DFT results

Formula, Space group, System, Theory, Remark, Result
NaInSnO4, #26, -, DFT-PBEsol, doubtful: it includes the strain energy of another functional's geometry, formation energy from the elements -1.72 eV/atom
L12 ZrIr3, #221, -, SCAN, -, calculated band-gap energy 0.00 eV
AlGaO3, #161, ε_biax = +1.2% in the (0001) plane, DFT-r2SCAN, without LO-TO splitting, highest optical phonon frequency at Γ 712 cm^-1
B3Al2Sb5, #119, -, CHGNet 0.3.0 (machine-learned potential), doubtful: it relaxed to a cell whose proportions differ from the given one's by over 8%, average volume per atom 22.1 Å³ per atom
K2ZnSiH8, #156, -, r2SCAN+D3(BJ), -, density ρ 1.454 g/cc; mean nearest-neighbor separation 1.729 angstrom; unit-cell parameter a 5.725 angstrom; unit cell dimension c 7.235 angstrom; first-shell ⟨d⟩ at the K site 2.819 angstrom
Si2CGe, #156, -3.6% [0001] uniaxial strain, WC, -, calculated band-gap energy 0.00 eV
La2LuAlO6, #12, -1.6% [001] uniaxial strain, PBE+D3, -, directional harmonic mean hole mass ⟨1/mh*⟩⁻¹ 1.465 m0; E(ε) − E(0) 2.645 meV per atom; tension-positive uniaxial stress -4.088 GPa
GaInAsSb, Pmm2, -, WC, -, calculated band-gap energy 0.00 eV
GeSi3, #160, ε_biax = +4.5% in the (0001) plane, GFN1-xTB (tight binding), -, E(ε) − E(0) 42.21 meV per atom; average of the two in-plane principal stresses (tension taken as positive) 5.897 GPa
Pt6Ge2Si, #189, "ε = +2% along [1-100], all other strain components zero", DFT-PBE, -, average DOS within approximately ±0.2 eV of the Fermi level 0.227 states/eV per atom; E(ε) − E(0) 4.471 meV per atom; tension-positive uniaxial stress 4.439 GPa
Ge2Ga2Te5, P-3m1, "+2% biaxial strain in the (0001) plane, other dimensions held", DFT (LDA), -, average of the two in-plane principal stresses (tension taken as positive) 2.137 GPa
SiSn, #156, -, revPBE, -, average DOS within approximately ±0.2 eV of the Fermi level 0.163 states/eV per atom
Pt2GeSi, #11, ε_biax = +3% in the (010) plane, DFT-PBE, -, calculated band-gap energy 0.00 eV
HfZr3Ti2N6, #8, -, PET-OMat-S (machine-learned potential), -, incompressibility 239 GPa
Sc2NbVAl4Sb4, #21, -, DFT-PBEsol, -, average DOS within approximately ±0.4 eV of the Fermi level 0.541 states/eV per atom
Pb2STe, #166, -, MACE-MPA-0 (machine-learned potential), -, average volume per atom 31.3 Å³ per atom
CsBi, #14, strained +6.75% in shear between [001] and [010], DFT-HSE06, -, calculated lowest direct bandgap 0.739 eV
HfMoTi, #62, at 10 GPa, DFT-PBE, -, unit-cell parameter a 5.658 angstrom; b-axis lattice constant 4.466 angstrom; unit cell dimension c 8.118 angstrom; density ρ 10.44 g/cc; mean nearest-neighbor separation 2.730 angstrom; mean Mo-site bond distance (CN = 9) 2.806 angstrom
Co6ZrSiGe5, #183, -, PET-OMat-S (machine-learned potential), -, average volume per atom 13.1 Å³ per atom
SrPbHf2O6, #123, -, MACE-MPA-0 (machine-learned potential), without LO-TO splitting, highest optical phonon frequency at Γ 769 cm^-1
CuAu-ordered Ga2AsP, P-4m2, -, DFT-PBEsol, -, elastic Debye temperature θD 377.6 K
TiMoN2, #123, -, RPBE, -, frequency of the lowest Γ-point optical mode (negative values denote imaginary frequencies) -220.8 cm^-1
Zr2N2ClBr, #25, "+1.6% biaxial strain in (001), no Poisson relaxation", DFT (LDA), -, calculated lowest direct bandgap 1.619 eV
ZrHfO4, #65, -, DFT-HSE06, -, calculated band-gap energy 5.33 eV